Simulation summary

With rev-vdW-DF2, we obtain for solid C10H24B2N4 (SMILES CN(C)B(C#CB(N(C)C)N(C)C)N(C)C) (crystalline molecular solid, P-1 symmetry, primitive-cell Z = 4) a ⟨B–C⟩ of 1.543 Å, a ⟨B–N⟩ of 1.434 Å, a shortest intermolecular B···H distance of 2.80 Å, a shortest intermolecular C···H distance of 2.67 Å and a smallest intermolecular H–H separation of 2.22 Å.